{"compound": "[Mn(SO4)(H2O)5]+ in aqueous media", "system": "octahedral, quintet, ligand bound by 1 sulfuryl O; ligand, in any protonation state: sulfate", "method": "B3LYP-D4/C-PCM with no outer waters", "d(Mn–O_sulfuryl) [Å]": 1.837, "shortest Mn–O_w bond distance [Å]": 1.982, "longest Mn–O(aqua) distance [Å]": 2.185}